Simulation summary

We ran r²SCAN on NaIn3S5 (space group No. 55) and found that its 44 component of the elastic stiffness tensor in Voigt notation is 24.5 GPa, its 55 component of the elastic stiffness tensor in Voigt notation is 26.6 GPa and its 66 component of the elastic stiffness tensor in Voigt notation is 25.6 GPa.